{"formula": "Si3≡Si• dangling bond near the SiO2/Si(001) interface", "case": "0.7 Å into the Si from interface 2, total charge 0, reaction: Si-F + H2O → Si-OH + HF", "xc": "r²SCAN", "remark": "one path at one site in one model; not checked against measurements", "E(initial) w.r.t. isolated passivated site (q = 0) + gas-phase H2O [eV]": -0.24, "ΔETS relative to a lone neutral passivated DB and H2O gas [eV]": 0.90, "final-state energy relative to the isolated neutral passivated site and gas-phase H2O [eV]": 0.02}
{"formula": "Si DB with Si_2O backbonding near the HfSiO4/Si(001) interface", "case": "0.6 Å into the Si from interface 2, the lower (001) face of Si against HfSiO4, total charge 0, reaction: Si-F + H2O → Si-OH + HF", "xc": "HISS", "remark": "one path at one site in one model; not checked against measurements", "E(initial) w.r.t. isolated passivated site (q = 0) + gas-phase H2O [eV]": -0.64, "ΔETS relative to a lone neutral passivated DB and H2O gas [eV]": 1.46, "final-state energy relative to the isolated neutral passivated site and gas-phase H2O [eV]": 0.37}
{"formula": "Ge dangling bond backed by two Si and one Ge near the interface of SiO2 on relaxed Si0.5Ge0.5(001)", "case": "0.5 Å into the Si0.5Ge0.5 from interface 2, total charge 0, reaction: Ge-H + H2O → Ge-OH + H2", "xc": "HSE", "remark": "one path at one site in one model; not checked against measurements", "E(initial) w.r.t. isolated passivated site (q = 0) + gas-phase H2O [eV]": -0.04, "ΔETS relative to a lone neutral passivated DB and H2O gas [eV]": 2.20}
{"formula": "near-interface Ga dangling bond with three N back-bonds at SiO2 on both polar faces of Al0.25Ga0.75N", "case": "0.6 Å into the Al0.25Ga0.75N from interface 1, the metal face, (0001), of Al0.25Ga0.75N against SiO2, total charge 0, reaction: among the atoms of Ga-Cl + H2O, a step that breaks Al-Cl and forms Al-O", "xc": "HSE", "remark": "one path at one site in one model; the reactants have a lower arrangement; not checked against measurements", "E(initial) w.r.t. isolated passivated site (q = 0) + gas-phase H2O [eV]": 0.21}